Q: What does r2SCAN+rVV10 give for CrMnZnTe₃ [Imm2]?
A: The density is 5.20 g/cm³, the energy above competing phases is 124 meV/atom, the cohesive energy is 3.11 eV/atom and the states at Fermi level is 0.23 per eV per atom.

Q: What does r2SCAN give for Pt₃IrPr₂ [R3̄m]?
A: The density is 15.11 g/cm³, the energy above competing phases is 20 meV/atom and the states at Fermi level is 0.79 per eV per atom.

Q: What does r2SCAN give for Y₄Ge [Pbcm]?
A: The density is 4.74 g/cm³, the energy above competing phases is 81 meV/atom, the cohesive energy is 4.49 eV/atom and the states at Fermi level is 0.53 per eV per atom.

Task: estimate the r2SCAN result for Os₂Ce [P6₃/mmc].
Answer: density 15.82 g/cm³, energy above competing phases 7 meV/atom, cohesive energy 6.97 eV/atom and states at Fermi level 0.99 per eV per atom